Computed values

amorphous InGaZnO4, 10 non-hydroxyl O atoms (those within 4 Å of the defect) at interstitial H (charge +1; as a hydroxyl; nearest metals Ga at 2.4 Å, Zn at 2.5 Å, Zn at 2.7 Å, Zn at 2.8 Å and Ga at 3.0 Å); r2SCAN (remark: not checked against measurements; a learned potential made the glass; without the cell's charged background, about 0.2 eV higher per unit of positive charge); average initial-state O 1s core-level binding energy shift relative to the same atoms in the defect-free structure 0.15 eV